Computed values

We ran DFT-HSE06 on a (11-20)-oriented slab of Zr2InN (about 10 Å thick (on the ordered crystal's own axes), with Al for the outermost In) and found that its theoretical Eg is 0.0 eV.
We ran DFT-PBEsol on Ba3In4Ge2 (010) (space group C2/m, monoclinic) (9.5 Å film) and found that its theoretical Eg is 0.0 eV.